DFT results

Hg5SeTe4 [I-4m2, no. 119], +1.8% shear strain between [001] and [110]
functional: DFT-LDA
strain energy per atom: 0.674 meV atom⁻¹
shear component of the stress tensor: 0.372 GPa